Calculated properties

1. CaMgO4 [P2_1/c], (001) facet, slab thickness = 5.2 Å: DFT (PBEsol) γ_surf 0.7 J m-2